Ag₅Zr (C2/m, no. 12) was studied in DFT (PBEsol), where its density of states within about 0.4 eV of the Fermi energy equals 0.440 states/eV per atom.
Within DFT (PBEsol), Zr₆HfN₇ (C2/m, no. 12) is found to have a density of states within about 0.4 eV of the Fermi energy of 0.306 states/eV per atom.
Within DFT (PBEsol), Nb substituting for Sc (next to 4 Ga, 3 Pd and 1 Rh) in Sc4RhPdGa2 (R-3m) (1 in 16) is found to have a density of states within about 0.4 eV of the Fermi energy of 0.648 states/eV per atom.
A Mn dopant on a Fe site (next to 4 Fe and 4 Ni) in NiPtCo₂Fe₆ (P4mm, no. 99) (16.7% Mn doping) was studied in hybrid DFT (HSE06), where its density of states within about 0.4 eV of the Fermi energy equals 0.317 states/eV per atom, its spin polarization near the Fermi level equals -38.65 %, its total spin moment ms of the cell equals 23.89 Bohr magnetons and its maximum local spin moment equals 3.548 Bohr magnetons.
Cu₂PtMn (I4̄m2, no. 119) was studied in DFT (PBEsol), where its density of states within about 0.4 eV of the Fermi energy equals 0.341 states/eV per atom and its maximum local spin moment equals 3.566 Bohr magnetons.
WV₂B₆ (P6/mmm, no. 191) was studied in DFT-LDA, where its density of states within about 0.4 eV of the Fermi energy equals 0.458 states/eV per atom.
Cu₂Y₂Mg₃ (Cmmm, no. 65) was studied in DFT (r2SCAN), where its density of states within about 0.4 eV of the Fermi energy equals 0.625 states/eV per atom.
A neutral Al-site vacancy (6-fold site) in Al₅CoSc₃ (Amm2, no. 38) (36 atoms per supercell) was studied in hybrid DFT (HSE06), where its density of states within about 0.4 eV of the Fermi energy equals 0.451 states/eV per atom.
A neutral Pt-site vacancy (site 3 of 5) in Pt₁₂Mn₃Hf (P4/mmm, no. 123) (32 atoms per supercell) was studied in r2SCAN+rVV10, where its density of states within about 0.4 eV of the Fermi energy equals 0.660 states/eV per atom, its spin polarization near the Fermi level equals 14.61 %, its total spin moment ms of the cell equals 27.27 Bohr magnetons and its maximum local spin moment equals 4.205 Bohr magnetons.
A Na dopant on a Zr site (next to 12 Al and 4 Zr) in Al₈Zr₃Y (R3m, no. 160) (sublattice concentration 1/12) was studied in DFT (r2SCAN), where its density of states within about 0.4 eV of the Fermi energy equals 0.384 states/eV per atom.
AlMo₅ (C2/m, no. 12) was studied in revTPSS, where its density of states within about 0.4 eV of the Fermi energy equals 0.623 states/eV per atom.
Within MS1, a S dopant on an As site in AlIn₃N₃As (P3m1, no. 156) (sublattice concentration 1/4) is found to have a density of states within about 0.4 eV of the Fermi energy of 0.049 states/eV per atom.
Within optB88-vdW, a neutral Ca-site vacancy in Al₉LaCa₂ (C2/m, no. 12) (36 atoms per supercell) is found to have a density of states within about 0.4 eV of the Fermi energy of 0.453 states/eV per atom.
VTa₈N₉ (R3m, no. 160) (two dopants in close proximity) was studied in DFT (r2SCAN), where its density of states within about 0.4 eV of the Fermi energy equals 0.054 states/eV per atom.
Within MS-B86bl, a neutral B interstitial in Pt₃V₂ (I4/mmm, no. 139) (25 atoms per supercell) is found to have a density of states within about 0.4 eV of the Fermi energy of 0.740 states/eV per atom.
Ag4Al5 (C2/m) was studied in DFT (PBEsol), where its density of states within about 0.4 eV of the Fermi energy equals 0.313 states/eV per atom.
Within DFT-LDA, a neutral Cl vacancy in Cs2TlMnCl6 (Fm-3m) (40-atom cell) is found to have a density of states within about 0.4 eV of the Fermi energy of 0.153 states/eV per atom, a spin polarization near the Fermi level of 98.77 %, a total spin moment ms of the cell of 17 Bohr magnetons and a maximum local spin moment of 4.400 Bohr magnetons.
Within OFR2, Al₂Pd₂Ti₃ (R3̄m, no. 166) is found to have a density of states within about 0.4 eV of the Fermi energy of 0.615 states/eV per atom, a spin polarization near the Fermi level of 18.32 % and a maximum local spin moment of 1.153 Bohr magnetons.
An I dopant on a Se site (site 1 of 2) in Ir₄LaSe₈ (R3̄m, no. 166) (sublattice concentration 1/16) was studied in mBEEF, where its density of states within about 0.4 eV of the Fermi energy equals 0.296 states/eV per atom.
A neutral Pd-site vacancy (site 1 of 3) in Pd₃RhCa₄ (P4/mmm, no. 123) (32 atoms per supercell) was studied in DFT (r2SCAN), where its density of states within about 0.4 eV of the Fermi energy equals 0.356 states/eV per atom.
A neutral P antisite on the As site (site 2 of 3) in ordered Ta₀.₃₇₅Nb₀.₆₂₅As₀.₃₇₅P₀.₆₂₅ (Cm, no. 8) (32 atoms per supercell) was studied in HISS, where its density of states within about 0.4 eV of the Fermi energy equals 0.127 states/eV per atom.
A Pb dopant on a Si site in Fe₅Si (P4/mmm, no. 123) (sublattice concentration 1/4) was studied in DFT (r2SCAN), where its density of states within about 0.4 eV of the Fermi energy equals 0.684 states/eV per atom, its spin polarization near the Fermi level equals -47.78 %, its total spin moment ms of the cell equals 47.22 Bohr magnetons and its maximum local spin moment equals 2.697 Bohr magnetons.
AlGaTi (I4₁/amd, no. 141) was studied in hybrid DFT (HSE06), where its density of states within about 0.4 eV of the Fermi energy equals 0.328 states/eV per atom.
Within AM05, TiTaCo2Al4 (P4mm) is found to have a density of states within about 0.4 eV of the Fermi energy of 0.713 states/eV per atom.
Within DFT (PBEsol), an Al dopant on an In site in In₂Ti₈C₃N₃ (P3̄m1, no. 164) (25% Al doping) is found to have a density of states within about 0.4 eV of the Fermi energy of 0.336 states/eV per atom.
Au₃PtSc₄ (Pmmm, no. 47) was studied in r2SCAN+SOC, where its density of states within about 0.4 eV of the Fermi energy equals 0.658 states/eV per atom.
A Si dopant on a Ga site in MAX-phase GaTi₂C (sublattice concentration 1/8) was studied in DFT (r2SCAN), where its density of states within about 0.4 eV of the Fermi energy equals 0.342 states/eV per atom.
Within DFT (PBEsol), a Pt dopant on a Fe site in Fe₂MnTi₃ (P4/mmm, no. 123) (12.5% Pt doping) is found to have a density of states within about 0.4 eV of the Fermi energy of 0.596 states/eV per atom, a total spin moment ms of the cell of 0.000 Bohr magnetons and a maximum local spin moment of 0.000 Bohr magnetons.
Within DFT (PBEsol), a neutral Ti antisite on the Pt site (site 1 of 4) in Pd₂Pt₉Ti (P4/mmm, no. 123) (24 atoms per supercell) is found to have a density of states within about 0.4 eV of the Fermi energy of 1.112 states/eV per atom.
Within WC, a Sb dopant on a Ge site (site 1 of 11) in SnGe₁₁ (Pm, no. 6) (sublattice concentration 1/44) (remark: doubtful) is found to have a density of states within about 0.4 eV of the Fermi energy of 0.094 states/eV per atom.
A neutral Mo-site vacancy in Al₃Ru₄Mo (P4/mmm, no. 123) (32 atoms per supercell) was studied in mTASK, where its density of states within about 0.4 eV of the Fermi energy equals 0.551 states/eV per atom.
Within hybrid DFT (HSE06), AuZr₄N₃ (P6₃/mmc, no. 194) is found to have a density of states within about 0.4 eV of the Fermi energy of 0.317 states/eV per atom.